Calculated properties

C16H22O8 (space group P-1, triclinic), at 2 gigapascals | GW (G₀W₀@r²SCAN) | computed Eg: 5.22 eV
Fe6CoSi (space group P4/mmm) | r2SCAN meta-GGA (remark: doubtful: it includes the strain energy of another functional's geometry) | ΔHf: -0.11 eV per atom
I3Lu (space group P63/m, hexagonal) | PBEsol+D3(BJ) (remark: doubtful: the differences between the cells may be largely numerical noise or rounding) | effective mass of electrons: 0.70 m0
FeIn3Ir4 (space group P4/mmm, tetragonal), under biaxial strain of +2.4% in the (001) plane | GAM (remark: doubtful: it relaxed to a cell whose proportions differ from the given one's by over 8%) | density of states within about 0.2 eV of the Fermi energy: 0.762 states/eV per atom | spin polarization P close to the Fermi level: -38.68 % | maximum spin magnetic moment on a single atom: 3.424 μ_B | strain energy: 3.018 meV/atom | direction-averaged in-plane stress σip (positive for tension): 1.565 GPa
AgCu2La8 (space group C2/m, monoclinic), (010) in-plane biaxial strain of -2.4%, no out-of-plane cell relaxation | PET-OMat-S (machine-learned potential) | strain energy: 8.931 meV/atom | direction-averaged in-plane stress σip (positive for tension): -2.011 GPa
F3Ni (space group Pm-3m, cubic) | MACE-MPA-0 (machine-learned potential) | cell volume per atom: 14.6 Å³ per atom
Ti3MoIn2 (space group Cmmm) | GGA-PBEsol | θD from elastic constants: 356.9 K
Fe5Ge (space group P-3m1), no spin | LDA+SOC | density of states within about 0.2 eV of the Fermi energy: 2.063 states/eV per atom
CoN5Zr4 (space group I4/m, tetragonal), spin polarisation off | OFR2 | density of states within about 0.4 eV of the Fermi energy: 0.589 states/eV per atom
CuHfNb2 (space group P4/mmm, tetragonal) | DFT-LDA (remark: doubtful) | average vF: 2.833 10⁵ m/s
C4HfSi2W (space group P3m1, trigonal), P3m1-type order, 30% pairs of dissimilar atoms | HSE06 hybrid DFT (remark: doubtful: it includes the strain energy of another functional's geometry) | E_rel (reference: P3m1 ordering, 20% unlike pairs): 26.24 meV/atom
La2O12Pb2W2Zn (space group R-3, rhombohedral) | CHGNet 0.3.0 (machine-learned potential) | lowest zone-centre optic mode frequency (negative when imaginary): 27.43 1/cm
Ge2Pt (space group Pnnm, orthorhombic) | r2SCAN meta-GGA | bulk modulus: 128 GPa
AlInS3 (space group R3c, rhombohedral), (0001) in-plane biaxial strain of +2%, no out-of-plane cell relaxation | WC | strain energy: 10.17 meV/atom | direction-averaged in-plane stress σip (positive for tension): 4.140 GPa
CSi8Sn (space group R3m, rhombohedral) | SCAN (remark: doubtful) | density of states within about 0.2 eV of the Fermi energy: 0.091 states/eV per atom
ScSi2 (space group C2/m) | HSE06 hybrid DFT (remark: doubtful: it includes the strain energy of another functional's geometry) | ΔHf: -0.27 eV per atom